## BaSrHf₂O₆ in Imm2
HSE06@PBE results
calculated energy band gap: 5.72 eV

## BiSbTe₃ in C2/m, atomically thin sheet, 2-layer
HSE06@PBE results
calculated energy band gap: 0.84 eV

## ZrO2 in P42/nmc, (100) surface, 5.4 Å film
PBE results
calculated energy band gap: 2.58 eV
experiment: bulk ZrO2 (tetragonal, P42/nmc): band gap 5.8 eV

## AlN(0 0 1) surface in Fm3̄m, 10.1 Å thin film
PBE0@PBE results
calculated energy band gap: 5.14 eV
experiment: bulk AlN (P63mc): band gap 6.02 eV